Computed values

* Pd5Sn (C2/m): HSEsol DOS near EF (about ±0.2 eV) 0.377 states/eV per atom
* LaPt, slab model of the (110) surface, about 13 Å thick, with Sc for the outermost La: r2SCAN meta-GGA DOS near EF (about ±0.2 eV) 0.560 states/eV per atom